Calculations on Si₂H₆ on Cu(111) with rev-vdW-DF2 (remark: this method missed its lab check; an adsorbate has partly split) yield an adsorption energy, with more negative values meaning stronger binding of -0.98 eV and a reaction energy of formation from gaseous SiH₄ and gaseous H₂ of -0.87 eV.